DFT results

Calculations on Ge4LuTi (Amm2, no. 38) with DFT-PBEsol (remark: doubtful: it relaxed to a cell whose proportions differ from the given one's by over 8%; without LO-TO splitting) yield a top zone-centre optical mode of 255 cm^-1.
With OFR2, we obtain for Ta2Ru (Fmmm) a density of states N(E) averaged over approximately EF ± 0.4 eV of 0.799 states/eV per atom.
With DFT-r2SCAN, we obtain for Pb2S3Se (Fmm2, no. 42) an enthalpy of formation of -0.41 eV per atom.
With rSCAN, we obtain for BrCl2HRb4 (P2/m, no. 10) (-1% uniaxial strain along [100]) a computed smallest valence-to-conduction band gap at the same k-point of 4.010 eV.